Calculated properties

Compound & Symmetry & Method & Result \\
\hline
Bi2 Ge2 O7 & C2/m, #12 & r²SCAN & electron effective mass m* 0.53 m_e \\
Cl2 F12 Pb7 & P-6, #174 & HSE06 & calculated Eg (direct) 5.42 eV; calculated band gap including spin-orbit coupling 4.97 eV; calculated lowest direct bandgap including spin-orbit interaction 5.01 eV \\
As3 Ba1 Pd4 & P4/mmm, #123 & r²SCAN & mean atomic volume 20 A^3/atom \\
Hf(SeO4)2 & P-3m1 & r2SCAN+rVV10 & average Bader charge of Hf 2.86 e; average Bader charge of Se 3.12 e; average Bader charge of O -1.14 e \\
Ag1 N1 Y3 & Imma, #74 & r²SCAN & average QTAIM atomic volume of Y 17.3 Å^3; average QTAIM atomic volume of Ag 40.0 Å^3; average QTAIM atomic volume of N 16.4 Å^3 \\
La1 Te6 Tl3 Tm2 & C2/m, #12 & r2SCAN+rVV10 & electron effective mass m* 0.70 m_e \\
B2 Ba1 O6 Te1 & R-3, #148 & r²SCAN & mean atomic volume 14 A^3/atom \\
Ag2 Ca2 Ge2 Sr1 & R-3m, #166 & r²SCAN & principal EFG component Vzz at the Sr site -0.65 ×10²¹ V/m²; η of the EFG at Sr 0.00; magnitude of CQ(Sr) 4.77 MHz; maximum strontium nuclear quadrupole resonance (NQR) frequency 0.795 MHz; principal EFG component Vzz at the Ca site 1.16 ×10²¹ V/m²; η of the EFG at Ca 0.00 \\
MgTi2NiPt2Zn2 & P-4m2 & r²SCAN & d ln μ/d ln V of the magnetic moment μ 0.01; bulk modulus of elasticity 156 GPa \\
Al3 Ni1 Sc4 & P4/mmm, #123 & r²SCAN & absorption cross section per unit volume of a small sphere in water from 400 to 700 nm 15 μm²/μm³; absorption cross section per unit volume of a small sphere in water from 700 to 1350 nm 4.5 μm²/μm³ \\
Cl3 H4 N1 Pd1 & P-4m2, #115 & r²SCAN & electron effective mass m* 0.55 m_e \\
Ba1 Ge2 Pt2 & C2/c, #15 & r²SCAN & reflectivity for light of wavelength 450 nm 42 %; reflectivity for light of wavelength 550 nm 46 %; reflectivity for light of wavelength 633 nm 48 %; reflectivity for light of wavelength 650 nm 49 % \\